Simulation summary

Calculations on an ordered SnAs0.8P0.2(1 0 0) slab [I4/mmm] (8.0 Å film) with r2SCAN yield an electron work function of 4.95 eV.
With PBEsol, we obtain for Ag2 F6 Ir1 [P-31m] (remark: doubtful: the cell is unstable against strain in DFT) an elastic constant C11 of 63.33 GPa, an elastic constant C12 of 52.81 GPa, an elastic constant C13 of 61.90 GPa, an elastic constant C33 of 79.30 GPa and an elastic constant C44 of -13.70 GPa.
Calculations on a neutral missing Si atom (Va_Si) (next to 4 Si, 2 Ta and 2 V) in Si8 Ta2 Ti1 V1 [C2] (36-atom cell, from the pure elements) with r2SCAN+rVV10 (remark: doubtful: it includes the strain energy of another functional's geometry) yield an E_form of -0.03 eV.
Calculations on Co1 Pd1 V2 [P4/mmm] with PBEsol yield an incompressibility of 235 GPa.